Formula, Space group, Case, Functional, Calculated E_g [eV]
Ba2Cd2BiAsF2, No. 99, +1% biaxial strain in the (001) plane, r²SCAN, 0.7